{"formula": "α-cristobalite SiO2(101) with 4.9 single silanols per nm²", "case": "etch step (*NH)(*O)2SiF + H(g) → (*O)2SiHF + *NH• (H• breaking the Si-N back bond, from the Si side; NH in place of one of the site's O neighbours), 1.63 nm² cell", "xc": "ωB97M-V//r2SCAN+rVV10 with a CCSD(T) cluster correction", "remark": "this method missed its lab check on barriers; semilocal DFT tends to lower or remove radicals' barriers; the saddle may be that of another motion", "activation energy from the adsorbed state [eV]": 1.71, "energy of the TS referenced to the separated reactants [eV]": 1.70, "overall barrier height, max(E_j − E_i) for state j after state i [eV]": 1.72}
{"formula": "AlN(101̄0) surface terminated by one NH₂ per top-layer Al and one H per top-layer N", "case": "reaction N-AlMeCl* + NH3 → N-AlCl(NH2)* + CH4 (co-reactant's ligand exchange; following N-H* + AlMe2Cl → N-AlMeCl* + CH4; the grafted Al is bonded to one N and one NH2 of the surface), surface supercell of 0.93 nm²", "xc": "HSE06-D3(BJ)//r2SCAN+rVV10", "remark": "r2SCAN+rVV10 missed its lab check on barriers", "activation energy from the adsorbed state [eV]": 1.66, "apparent barrier referenced to separated reactants [eV]": 1.21, "reverse barrier from the adsorbed products [eV]": 2.46, "overall activation energy, largest rise from any state to a later one, with desorption included [eV]": 1.66}
{"formula": "clean silicon (001) surface with a 2×1 reconstruction", "case": "reaction SiH4(g) → SiH3* + H* (dissociative adsorption) at neighbouring atoms of two dimers in one row (bare Ge and bare Ge), surface supercell of 2.36 nm²", "xc": "RPBE//r2SCAN+rVV10", "remark": "r2SCAN+rVV10 missed its lab check on barriers; a state with two lone dangling bonds may have a lower, spin-polarized form", "activation energy from the adsorbed state [eV]": 0.48, "apparent barrier referenced to separated reactants [eV]": 0.67, "ΔE‡_rev [eV]": 1.34, "overall kinetic barrier (largest cumulative energy climb between any state and a later one) [eV]": 0.67}
{"formula": "amorphous Si₂N₂O network", "case": "reaction Si-O + NH3 → Si-NH2 + H-O of one molecule with one Si-O bond, for the bond with the lowest-energy transition state found", "xc": "r2SCAN on r2SCAN+rVV10 geometries", "remark": "barely checked against measurements; a learned potential made the glass; probably about 0.2 eV too low, to judge by coupled cluster on molecules; the attacked bond doesn't fully break", "activation energy E_a from the lowest-energy pre-reaction state at the bond [eV]": 1.28}
{"formula": "bare W(110) surface", "case": "reaction SiMe2(nOct)(NMe2) → SiC11H26N* + CH3* (SiMe2(nOct)(NMe2) = (dimethylamino)dimethyl(octyl)silane), supercell area of 1.48 nm²", "xc": "RPBE//r2SCAN+rVV10", "remark": "r2SCAN+rVV10 missed its lab check on barriers; crowded by its periodic images", "activation barrier from the adsorbed state [eV]": 1.02, "transition-state energy referenced to the reactants at infinite separation [eV]": 1.95}
{"formula": "bare Mo(110) surface", "case": "reaction benzotriazole → C6H5N3* (with its ring open), supercell area of 1.12 nm²", "xc": "RPBE//r2SCAN+rVV10", "remark": "r2SCAN+rVV10 missed its lab check on barriers", "activation barrier from the adsorbed state [eV]": 0.12, "transition-state energy referenced to the reactants at infinite separation [eV]": -1.27}
{"formula": "Si(001)-(2×1):H surface, apart from the reacting sites", "case": "reaction GeH3* → GeH* + H2(g) (elimination from an adsorbed fragment; the group's H leaves with one of its own H atoms) at the two atoms of one dimer (Si-GeH3 and Si-H), surface supercell of 2.36 nm²", "xc": "HSE06-D3(BJ)//r2SCAN+rVV10", "remark": "not checked against measurements; a higher saddle may lie on the way; the surface rearranged as it relaxed", "forward activation energy [eV]": 1.76, "reverse barrier from the adsorbed products [eV]": 0.42}
{"formula": "bare Ru(0001) surface", "case": "reaction Cu(acac)2 → Cu(acac)* + acac* (dissociative adsorption), surface supercell of 1.01 nm²", "xc": "RPBE//r2SCAN+rVV10", "remark": "r2SCAN+rVV10 missed its lab check on barriers; a higher saddle may lie on the way; a lower path may exist; crowded by its periodic images; the saddle covers only a later part of the step; the saddle covers only part of the step", "ΔE‡ (from the start of the path) [eV]": 0.16, "apparent barrier referenced to separated reactants [eV]": 0.99, "ΔE‡_rev [eV]": 0.45, "overall kinetic barrier (largest cumulative energy climb between any state and a later one) [eV]": 0.99}
{"formula": "bare TiN(100)", "case": "reaction C6H18NSi2* + H2 → SiMe3(NHSiMe3) + H* at a full inhibitor layer of hexamethyldisilazane (bound by SiMe3(NHSiMe3) → Si2C6H18N* + ½ H2; 1.7 per nm²), 1.78 nm² cell", "xc": "r2SCAN+rVV10", "remark": "this method missed its lab check on layers' densities and losses", "activation barrier from the adsorbed state [eV]": 0.49, "transition-state energy referenced to the reactants at infinite separation [eV]": 0.46, "reaction energy to the adsorbed products, relative to the separated reactants [eV]": -0.01, "reaction energy between isolated reactants and isolated products [eV]": 1.52, "ΔE_des (gaseous product) [eV]": 1.53}
{"formula": "clean (1̄11) face of ZrO₂ in the monoclinic phase", "case": "etch step PF3(g) → F (on 1 Zr) + PF2 (on 1 O and 2 Zr) (PF3 breaking its P-F bond), in-plane cell area of 1.33 nm²", "xc": "r2SCAN+rVV10", "remark": "not checked against measurements; the path starts from an adduct; the saddle covers only a later part of the step", "activation energy from the adsorbed state [eV]": 0.08, "ΔE‡ measured from the separated reactants [eV]": -1.42, "E_a,overall (largest value of later-state energy minus earlier-state energy) [eV]": 0.08}
{"formula": "amorphous Al₂O₃ network", "case": "reaction Al-O + H2 → Al-H + H-O of one molecule with one Al-O bond, for the bond with the lowest-energy transition state found", "xc": "PBE0-D3(BJ) on r2SCAN+rVV10 geometries", "remark": "barely checked against measurements; a learned potential made the glass; probably about 0.2 eV too low, to judge by coupled cluster on molecules; the search is unsure in glasses with a metal", "activation energy E_a from the lowest-energy pre-reaction state at the bond [eV]": 0.30}
{"formula": "β-Si₃N₄(0001) with mixed NH₂ (6.0 per nm²) and NH (6.0 per nm²) termination", "case": "reaction N-AlMeCl* + NH3 → N-AlCl(NH2)* + CH4 (co-reactant's ligand exchange; following N-H* + AlMe2Cl → N-AlMeCl* + CH4; the grafted Al is bonded to one N and two NH2 of the surface), surface supercell of 1.50 nm²", "xc": "RPBE//r2SCAN+rVV10", "remark": "r2SCAN+rVV10 missed its lab check on barriers", "activation energy from the adsorbed state [eV]": 1.39, "apparent barrier referenced to separated reactants [eV]": 1.25, "ΔE‡_rev (referenced to an intermediate) [eV]": 2.47}